formula & symmetry & functional & computed excess of the least direct gap over the band gap by G0W0, before the exciton [eV] \\
\hline
Zn2VN3 & Cmc21 & G0W0 from r2SCAN & 0.21 \\
Lu2Mo4O15 & P2_1/c & G0W0 from r2SCAN & 0.06 \\
YAlO3 & Pnma & G0W0 from r2SCAN & 0.00 \\
BaHgO2 & R-3m & G0W0 from r2SCAN & 0.08 \\
orthorhombic lithium thiogallate & - & G0W0 from r2SCAN & 0.00 \\
Ag2BeGeS4 & I-4 & G0W0 from r2SCAN & 0.00 \\
Li3BN2 & P42/mnm & G0W0 from r2SCAN & 0.54 \\
SrMg2As2 & P-3m1 & G0W0 from r2SCAN & 0.28 \\
BLaN2 & P-1 & G0W0 from r2SCAN & 0.22 \\
Ag3HfNaTe4 & P-43m & G0W0 from r2SCAN & 0.41 \\
Al2InN3 & P6_3mc & G0W0 from r2SCAN & 0.00 \\
LiN3Si2 & Cmc2_1 & G0W0 from r2SCAN & 0.44 \\
Al12CdO19 & P6_3/mmc & G0W0 from r2SCAN & 0.00 \\
ordered Sc0.5Ga0.5N & Pmc2_1 & G0W0 from r2SCAN & 0.03 \\
Ag2CdGeTe4 & I-4 & G0W0 from r2SCAN & 0.00 \\
AcAlO3 & Pm-3m & G0W0 from r2SCAN & 0.00 \\